Calculated properties

(100)-oriented ScLuAs$_2$ surface (space group #141); BEEF-vdW, on RPBE's structures; BEEF-vdW oxygen adsorption energy E$_{ads}$: 0.10 eV
(110)-oriented ZnCu$_2$Ir surface (space group #63); BEEF-vdW, on RPBE's structures; BEEF-vdW oxygen adsorption energy E$_{ads}$: 0.83 eV; CO adsorption energy (BEEF-vdW): -2.01 eV; difference in adsorption energies (O minus CO) at the BEEF-vdW level: 2.84 eV